DFT results

In-Ga-Zn oxide (amorphous, 1:1:2 metal atomic ratio), O atom (bonded to 2 In and 1 Zn; to 3 In and 1 Zn without the defect; 2.65 Å from the defect) at two interstitial H from a split H2 (charge 0; as one H on metal and a hydroxyl; the metals nearest to either H are Zn at 1.6 Å, Zn at 2.5 Å, In at 2.6 Å, In at 2.6 Å and In at 2.8 Å)
functional: r2SCAN
remark: not checked against measurements; a learned potential made the glass; with the core hole its sign may differ
initial-state O 1s binding-energy shift (relative to its element's mean in the defect-free film): -0.28 eV
initial-state O 1s binding-energy shift (relative to the same atom without the defect): -0.08 eV

amorphous In-Ga mixed oxide with a molar In-to-Ga ratio of 1:1, O atom (bonded to 1 In and 2 Ga; 2.76 Å from the defect) at interstitial H (charge +1; as a hydroxyl; nearest metals Ga at 2.4 Å, Ga at 2.5 Å, Ga at 2.5 Å, Ga at 2.6 Å and In at 3.2 Å)
functional: r2SCAN
remark: not checked against measurements; a learned potential made the glass; without the cell's charged background, about 0.2 eV higher per unit of positive charge; with the core hole its sign may differ
initial-state O 1s binding-energy shift (relative to its element's mean in the defect-free film): -0.27 eV
initial-state O 1s binding-energy shift (relative to the same atom without the defect): 0.14 eV

amorphous Ga-Zn mixed oxide with a molar Ga-to-Zn ratio of 1:5, O atom (bonded to 4 Zn; 3.08 Å from the defect) at an O vacancy (charge 0; the missing O was bonded to 1 Ga and 3 Zn; nearest metals Zn at 1.5 Å, Zn at 1.6 Å, Zn at 1.6 Å, Ga at 2.6 Å and Zn at 3.2 Å)
functional: r2SCAN
remark: not checked against measurements; a learned potential made the glass; with the core hole its sign may differ
initial-state O 1s binding-energy shift (relative to its element's mean in the defect-free film): -0.17 eV
initial-state O 1s binding-energy shift (relative to the same atom without the defect): -0.08 eV

amorphous In-Zn oxide (In:Zn = 2:1), O atom (bonded to 3 In; 3.77 Å from the defect) at interstitial H (charge -1; as H on metal; nearest metals In at 1.8 Å, In at 1.8 Å, In at 3.2 Å, In at 3.5 Å and In at 3.6 Å)
functional: r2SCAN
remark: not checked against measurements; a learned potential made the glass; usually not the lowest form at this charge; includes a lasting rearrangement of the glass; without the cell's charged background, about 0.2 eV higher per unit of positive charge; with the core hole its sign may differ
initial-state O 1s binding-energy shift (relative to its element's mean in the defect-free film): -0.17 eV
initial-state O 1s binding-energy shift (relative to the same atom without the defect): 0.00 eV